Crystal  Case  Theory  Bond length from Ni to the ligand's sulfuryl O [Å]  Length of the shortest Ni–OH₂ bond [angstrom]  Longest Ni–O(aqua) distance [angstrom]
[Ni(SO4)(H2O)5] in water  octahedral, triplet, ligand bound by 1 sulfuryl O; ligand, in any protonation state: sulfate  B3LYP-D4/C-PCM with no outer waters  2.056  2.087  2.105